Calculations on PtCuBiS3 (P2_12_12_1, no. 19) with the study of doping limits (r2SCAN, against HSE06's band edges) yield a depth of the n-type pinning level below the bottom of the conduction band of -0.13 eV and a p-type pinning energy relative to the VBM of -0.39 eV. Calculations on Be2Pb2AsP3 (C2) with the study of doping limits (r2SCAN, against HSE06's band edges) yield a depth of the n-type pinning level below the bottom of the conduction band of -0.01 eV. Calculations on SbAsSe3 (Pnma, no. 62) with the study of doping limits (r2SCAN+rVV10, against HSE06's band edges) yield a depth of the n-type pinning level below the bottom of the conduction band of 0.10 eV. With the study of doping limits (r2SCAN, against HSE06's band edges), we obtain for In2C3N6 (R-3c, no. 167) a depth of the n-type pinning level below the bottom of the conduction band of -0.36 eV, a p-type pinning energy relative to the VBM of 1.38 eV and a lower of the n-type and p-type doping limits of -0.36 eV.